Simulation summary

compound	theory	remark	log10(kf/s⁻¹) at 200 °C	log10(kf/s⁻¹) at 300 °C	log10(kf/s⁻¹) at 400 °C	log10 of the reverse rate coefficient in s⁻¹ per surface site at 300 °C, for unit coverages of the reacting species	log10 of the reactive uptake coefficient per gas-surface collision at T = 300 °C
BH3(ads) → BH2(ads) + H(ads) on the Ru(0001) surface	harmonic transition-state theory on optB88-vdW//rev-vdW-DF2	the same calculation in rev-vdW-DF2 missed its lab check on barriers	10.8	11.3	11.7	11.6	0.0